First-principles data

| formula | space group | method | remark | result |
|---|---|---|---|---|
| Zn6GeO8 | P-42m, tetragonal | HSE06 hybrid DFT | - | calculated lowest direct bandgap 3.02 eV |
| GaSiAsSe | R3m | HSE06 hybrid DFT | - | calculated lowest direct bandgap 2.09 eV |
| HfGeBr4Cl2 | P1, triclinic | HSE06 hybrid DFT | - | calculated lowest direct bandgap 3.95 eV |
| Pm2Si2O7 | P2_1/c, monoclinic | HSE06 hybrid DFT | 4f levels left out | calculated lowest direct bandgap 7.00 eV; calculated band-gap energy (incl. SOC) 6.94 eV |
| CdAs4 | P4_12_12, tetragonal | HSE06 hybrid DFT | - | calculated lowest direct bandgap 0.93 eV |
| Be2La2SiO7 | P2_1, monoclinic | HSE06 hybrid DFT | - | calculated lowest direct bandgap 6.26 eV; calculated band-gap energy (incl. SOC) 6.18 eV; calculated density 5.05 g/cm^3; E_compound − E_competing phases 61 meV atom⁻¹ |
| hexagonal GaErO3 | - | HSE06 hybrid DFT | 4f levels left out | calculated lowest direct bandgap 4.80 eV; calculated band-gap energy (incl. SOC) 4.72 eV |
| CaTa2O6 | P-31m | HSE06 hybrid DFT | - | calculated lowest direct bandgap 5.87 eV |